HfInNTi (P-3m1) by phonons alone in PBEsol, at 300 K → electron mean free path at 300 K 8.6 nm
Ac2Ni2I (P-6m2) by phonons alone in PBEsol, at 300 K → electron mean free path at 300 K 3.9 nm
B2Co2Th (I4/mmm) by phonons alone in PBEsol, at 300 K → electron mean free path at 300 K 12.4 nm
Y3InO (Pm-3m) by phonons alone in PBEsol, at 300 K → electron mean free path at 300 K 7.0 nm
CZr3 (P63/mmc) by phonons alone in PBEsol, at 300 K → electron mean free path at 300 K 7.4 nm
ordered Na0.5Li0.5NiGe (P4mm) by phonons alone in PBEsol, at 300 K → electron mean free path at 300 K 3.9 nm
CuPd2Zn (Fm-3m) by phonons alone in r²SCAN, at 300 K → electron mean free path at 300 K 60.4 nm
BeNi2Zn (P4/mmm) by phonons alone in PBEsol, at 300 K → electron mean free path at 300 K 23.1 nm
Al2GaZr (I4/mmm) by phonons alone in PBEsol, at 300 K → electron mean free path at 300 K 18.8 nm
LiSrSn2 (Cmcm) by phonons alone in PBEsol, at 300 K → electron mean free path at 300 K 6.3 nm
Ba3Ir4Ge4 (I-43m) by phonons alone in PBEsol, at 300 K → electron mean free path at 300 K 3.4 nm
Al5CoSc (P4/mmm) by phonons alone in PBEsol, at 300 K → electron mean free path at 300 K 15.1 nm
AlCZr2 MAX phase (P63/mmc) by phonons alone in PBEsol, at 300 K → electron mean free path at 300 K 9.8 nm
CIrLa (P42/mmc) by phonons alone in PBEsol, at 300 K → electron mean free path at 300 K 10.8 nm
MoSi2-type PdZr2 by phonons alone in r²SCAN, at 300 K → electron mean free path at 300 K 7.5 nm
actinium dihydride (Fm-3m) by phonons alone in PBEsol, at 300 K → electron mean free path at 300 K 12.1 nm
Y3SnC (Pm-3m) by phonons alone in r²SCAN, at 300 K → electron mean free path at 300 K 7.0 nm
PoSiZr (P4/nmm) by phonons alone in PBEsol, at 300 K → electron mean free path at 300 K 11.9 nm
NiSi2 (Fm-3m) by phonons alone in PBEsol, at 300 K → electron mean free path at 300 K 13.6 nm
AcRhIn5 (P4/mmm) by phonons alone in PBEsol, at 300 K → electron mean free path at 300 K 11.9 nm
OsY2 (I4/mmm) by phonons alone in PBEsol, at 300 K → electron mean free path at 300 K 19.7 nm
B4GaTa3 (P-6m2) by phonons alone in PBEsol, at 300 K → electron mean free path at 300 K 10.1 nm
CuPdZn (Cmmm) by phonons alone in PBEsol, at 300 K → electron mean free path at 300 K 23.6 nm
copper disulfide (Pa-3) by phonons alone in PBEsol, at 300 K → electron mean free path at 300 K 4.6 nm